Computed values

Compound  Method  Base-10 logarithm of the contact resistivity in Ω·cm²
tin incorporated in the film on the silicon site surrounded by 5 titanium and 2 silicon atoms (site 2) in sample 4 of silicon contacted with amorphous Ti0.50Si0.50  a tunnelling model on r²SCAN (VASP, relaxed, force limit: 0.01, spin orbit: False)  -9.38
As substituting for Si in atomic plane 5 of the interface between amorphous Ti0.33(Si,Ge)0.67 and Si0.5Ge0.5 (site 1, coordinated by 1 Ge and 3 Si, sample 4)  a tunnelling model on r²SCAN (VASP, relaxed)  -9.54
Sn substituting for Si in atomic layer 1 (site 1, coordinated by 3 Ti, 2 Ge and 1 Si) in sample 3 of an amorphous Ti0.62(Si,Ge)0.38 contact on Si0.5Ge0.5  a tunnelling model on r²SCAN (our DFT code, unrelaxed)  -8.93
Se-doped a-Ti0.50(Si,Ge)0.50 contact on Si0.5Ge0.5 (wide sample 3, dopant on Ge site 7 in layer 1, coordination 3 Ti + 2 Ge + 1 Si)  a tunnelling model on r²SCAN (VASP, unrelaxed)  -9.09